spinel In2CdSe4 (space group Fd-3m), neutral In vacancy (V_In), In-rich growth conditions by r2SCAN+rVV10 -> ΔEf 4.47 eV
MnCaSiO5 (space group C2/c), neutral O vacancy (V_O), O-rich growth conditions by B3LYP -> ΔEf 1.62 eV
Ir6Sr2NaB6 (space group Fddd), neutral Sr vacancy (V_Sr), Sr-rich growth conditions by r2SCAN meta-GGA -> ΔEf 3.73 eV
NiAs-type BiPt (space group P63/mmc), neutral Pt vacancy (V_Pt), Pt-rich growth conditions by r2SCAN+rVV10 -> ΔEf 0.67 eV
InSe3 (space group P1), neutral Se vacancy (V_Se), Se-rich growth conditions by r2SCAN+rVV10 -> ΔEf 0.14 eV
CdBaSe2 (space group Pnma), neutral Se vacancy (V_Se), Se-rich growth conditions by r2SCAN+rVV10 -> ΔEf 2.73 eV
In6PtPd4Ni13N4 (space group Pmm2), neutral N vacancy (V_N), N-rich growth conditions by r2SCAN meta-GGA -> ΔEf -0.18 eV
TiCuLaSrO6 (space group Pmma), neutral O vacancy (V_O), O-rich growth conditions by r2SCAN+U -> ΔEf 0.64 eV
LiLuO2 (space group I41/amd), neutral O vacancy, O-rich by r2SCAN meta-GGA -> ΔEf 6.98 eV
AlIn2N3 (space group Cc), neutral N vacancy (V_N), N-rich growth conditions by r2SCAN+rVV10 -> ΔEf 1.65 eV
MoKO2 (space group R-3m), neutral Mo vacancy (V_Mo), Mo-rich growth conditions by r2SCAN+U -> ΔEf 2.33 eV
HfTh2Sc15Ca6O32 (space group Pm), neutral O vacancy (V_O), O-rich growth conditions by r2SCAN meta-GGA -> ΔEf 6.25 eV